Calculated properties

r2SCAN + T-matrix and Boltzmann transport run on cubic AlSb in F4̄3m, vacancy on Sb's site, defect charge +3, carrier-phonon scattering not included (remark: this method missed its lab check on dopants that give free carriers; the defect's scattering is probably a little low; a lower structure may have been missed; this charge state may not be the stable one) finished: κ_L at 300 K with 1 × 10¹⁷ defects/cm³ = 62.3 W m⁻¹ K⁻¹, κ_L at 300 K with 1 × 10¹⁸ defects/cm³ = 58.2 W m⁻¹ K⁻¹, phonon thermal conductivity at 300 K and a defect density of 1 × 10¹⁹ cm⁻³ = 37.8 W m⁻¹ K⁻¹, phonon thermal conductivity at 300 K and a defect density of 1 × 10²⁰ cm⁻³ = 12.9 W m⁻¹ K⁻¹
HSE06 + transition-state theory with a kT/h prefactor run on an O vacancy near the interface of amorphous HfO2 on amorphous In3GaZn2O8, 5.1 Å into the amorphous HfO2 from interface 1, total charge +2, reaction: H in the O vacancy + H on a nearby anion → the vacancy + H2 (remark: one path at one site in one model; not checked against measurements) finished: base-10 logarithm of the reverse rate constant (s⁻¹) including zero-point energy at 125 °C = 6.9, base-10 logarithm of the reverse rate constant (s⁻¹) including zero-point energy at 400 °C = 9.6
LDA run on bilayer of MoSSe (Se-Mo-S from the bottom) on MoSe2 sliding from AbA BaB to AbA CbC stacking, stacking notation starts at the bottom, capitals mark anions, common in-plane lattice imposed on the layers (remark: not checked against measurements) finished: peak interlayer shear stress on sliding from AbA BaB stacking = 875 MPa
LAK on r2SCAN geometries run on amorphous InGaZnO4 of low density (4.75 g/cm³), In atom (with a share of the trapped electrons; neighbours O at 2.11, 2.13 and 2.21 Å; nearest metal Zn at 2.53 Å; 1.99 Å from the defect) at an O vacancy (charge 0; the missing O was bonded to 1 In and 2 Zn; nearest metals In at 2.0 Å, Zn at 2.2 Å, Zn at 2.6 Å, Ga at 3.1 Å and Ga at 3.3 Å) (remark: such values missed their lab check, which had only other elements; a learned potential made the glass; includes a lasting rearrangement of the glass; the sign means little, as η is near 1) finished: quadrupole coupling constant C_Q of ¹¹⁵In = -436 MHz, asymmetry parameter η of the electric field gradient tensor = 0.90
rev-vdW-DF2 run on the reaction TiF2* + H* → TiF* + HF* on Si-terminated C49-TiSi2(021) (axes a < c < b) (remark: this method puts whole depositions too far uphill; the surface itself rearranges) finished: reaction energy with each species adsorbed separately = 1.49 eV
r2SCAN run on a-InGaZnO (In:Ga:Zn = 5:1:3), O atom (bonded to 3 In and 1 Zn; to 3 In without the defect; 3.87 Å from the defect) at interstitial H (charge +1; as a hydroxyl; nearest metals Zn at 2.4 Å, In at 2.6 Å, Ga at 2.6 Å, In at 2.8 Å and In at 3.1 Å) (remark: not checked against measurements; a learned potential made the glass; without the cell's charged background, about 0.2 eV higher per unit of positive charge; with the core hole its sign may differ) finished: O 1s binding energy shift in the initial-state approximation, relative to the O mean in the pristine film = 0.49 eV, O 1s binding energy shift in the initial-state approximation, relative to the same atom without the defect = 0.50 eV
ωB97X-D3(BJ) run on gaseous Si(OH)(OMe)3⁺, doublet, cation of: hydroxytrimethoxysilane finished: shortest distance from the central silicon atom to a ligand oxygen atom = 1.579 Å, maximum centre-to-ligand Si–O distance = 1.780 Å, smallest ∠(O–Si–O) = 96 deg, largest ∠O–Si–O = 118 deg
transition-state theory on rev-vdW-DF2//r2SCAN+rVV10 run on OH-terminated a-WO₃ (4.1 OH/nm²) as a model for tungsten native oxide, reaction O-H* + Hf(NMe2)4 → O-Hf(NMe2)3* + HNMe2 (Hf(NMe2)4 = tetrakis(dimethylamido)hafnium) at a full inhibitor layer of bis(dimethylamino)dimethylsilane (bound by SiMe2(NMe2)2 + 2 H* → SiC4H13N* + C2H7N; 2.0 per nm²), less one molecule per cell,, surface cell area 1.46 nm², p = 10 Pa (remark: not checked against measurements; from a constrained structure, not a true saddle; one patch of a glass that a learned potential made; the true top may be higher; with estimated vibrations) finished: base-10 logarithm of the unimolecular rate constant from the adsorbed state in s⁻¹ at 250 °C = -0.9
r2SCAN ΔSCF on HSE06 geometries run on HfO2/SiO2 on Si(001) (model 2), Si atom (bonded to 4 O at 1.59 to 1.64 Å; 2.0 Å into the amorphous SiO2 from the SiO2/HfO2 interface nearest the channel's upper face) in a stack (remark: atoms' shifts narrowly missed their lab check; one small model of the interface; the frozen core made Si's shifts 12% too large in test molecules; includes this model's interface dipole) finished: Si 2p binding energy shift relative to the average inside the Si layer = 4.40 eV
r2SCAN+rVV10 run on bare Mo(110), bis(acetylacetonato)dioxomolybdenum adsorbed on a full inhibitor layer of acetic acid (bound by AcOH → C2H3O* + O* + ½ H2; 3.9 per nm²), 1.54 nm² cell (remark: not checked against measurements) finished: molecular E_ads, negative for exothermic adsorption = -3.22 eV
rev-vdW-DF2 run on Al(N(CH₃)₂)3* on Al/Sc-terminated Al₃Sc(111) finished: d_min(Al_ads-Al_surf) = 2.73 Å, minimum adsorbate–surface Al–Sc distance = 2.98 Å, minimum adsorbate–surface N–Sc distance = 2.36 Å, minimum adsorbate–surface N–Al distance = 2.07 Å, maximum Al-N bond length within the adsorbate = 1.96 Å, maximum C-N bond length within the adsorbate = 1.48 Å
LAK on r2SCAN geometries run on amorphous In-Ga-Zn oxide (In:Ga:Zn = 10:1:1), O atom (of a hydroxyl; neighbours In at 2.29 Å (which has 6 O), In at 2.34 Å (6 O), In at 2.43 Å (6 O); H at 0.974 Å; 0.97 Å from the defect) at interstitial H (charge +1; as a hydroxyl; nearest metals In at 2.6 Å, In at 2.7 Å, In at 2.7 Å, Ga at 2.9 Å and In at 3.0 Å) (remark: such values missed their lab check; a learned potential made the glass) finished: C_Q (e²qQ/h) of ¹⁷O = -6.50 MHz, asymmetry parameter η of the electric field gradient tensor = 0.65
LAK on r2SCAN geometries run on a-InGaZnO (In:Ga:Zn = 1:1:4), Zn atom (bonded to 4 O; 3.92 Å from the defect) at an O vacancy (charge 0; the missing O was bonded to 1 In and 3 Zn; nearest metals Zn at 1.5 Å, Zn at 1.7 Å, Zn at 1.8 Å, In at 2.3 Å and Zn at 3.3 Å) (remark: such values missed their lab check; a learned potential made the glass) finished: ⁶⁷Zn quadrupolar coupling constant C_Q = 18.2 MHz
r2SCAN with semicore states run on a-InGaZnO (In:Ga:Zn = 2:2:1), O atom (bonded to 1 In, 1 Ga and 1 Zn at 1.89 to 2.05 Å), quenched structure 5, no defects (remark: such values missed their lab check; a learned potential made the glass) finished: C_Q (e²qQ/h) of ¹⁷O = 4.68 MHz
r2SCAN on r2SCAN+rVV10 geometries run on H-terminated Si(110) (one H per top-layer Si atom), surface Si atom (bonded to 3 Si, and to O of the adsorbate; level with the adsorbate-free surface's top heavy atom) beside reacted acetic acid (turned into C2H5O2 (with H from the slab, on Si)), coverage 0.80 × 10¹⁴ cm⁻² (remark: other products may be lower) finished: ground-state Bader charge of Si = 0.81 e, final-state Bader charge of Si, including the core-hole charge = -0.36 e
RPBE run on ZrNi2Si2 in I4/mmm (remark: not checked against measurements) finished: e-ph coupling constant = 0.287, electron–phonon transport coupling parameter λ_tr for current along a = 0.311, λ_tr along the c axis = 0.322, ω_log = 20.3 meV